Calculations on the neutral Hf vacancy (next to 3 C and 1 N) in Hf8C3N2 in C2/m, #12 (26 atoms per supercell) with HSE06 yield an electronic DOS in a window of about ±0.4 eV centered on the Fermi energy of 0.291 states/eV per atom.
Calculations on a C-for-N substitution in Ga6NP2As3 in Pm, #6 (1/4 substitution) with HSE06 yield an energy of substitution of 1.7 eV.
With HSE06, we obtain for the (010) surface of MgPdGa in Pnma (8.3 Å film) a theoretical VBM–CBM gap of 0.0 eV.
With SevenNet-l3i5 (machine-learned potential), we obtain for the (100) surface of BaAlSiF in P4/nmm (16.8 Å film) a surface energy γ of 0.5 J/m2.
With BEEF-vdW, we obtain for Rh2As2TeSe in P21, #4 a G_Hill of 69.72 GPa, an E_VRH of 173.2 GPa, a highest phonon frequency at q = 0 for the cell used in the calculation of 248.8 cm^-1, a Voigt-Reuss-Hill Poisson ratio ν_VRH of 0.242, an aggregate compressional wave velocity V_P of 5.080 km/s and a polycrystalline transverse sound velocity of 2.963 km/s.
Calculations on a (11-20)-oriented Hf2ZrTiN4 surface in P3m1, #156 (t_film = 7.7 Å) with SOGGA yield an electronic DOS in a window of about ±0.2 eV centered on the Fermi energy of 0.552 states/eV per atom.
Calculations on the neutral Te vacancy in Pt2AgTe3 in P-3m1, #164 (pure-element reservoirs, 36-atom supercell) with r²SCAN yield a formation energy of 2.6 eV.
With MEAM (force field), we obtain for Ti5Ni7 in P-3m1, #164 a second-order elastic constant C44 of 37.39 GPa, a Voigt-Reuss-Hill Poisson ratio ν_VRH of 0.344, an aggregate compressional wave velocity V_P of 5.733 km/s, a polycrystalline transverse sound velocity of 2.798 km/s and a Debye temperature from elastic constants of 398.1 K.